Computed values

Calculations on CaPdZnGa2 (I-4m2, No. 119) with DFT-r2SCAN yield a reflectance (450 nm) of 47 %, a reflectance (550 nm) of 66 %, a reflectance (633 nm) of 69 % and a reflectance (650 nm) of 70 %.
Calculations on YZrZn17 (R3m, No. 160) with DFT-r2SCAN yield a reflectance (450 nm) of 61 %, a reflectance (550 nm) of 57 %, a reflectance (633 nm) of 57 % and a reflectance (650 nm) of 58 %.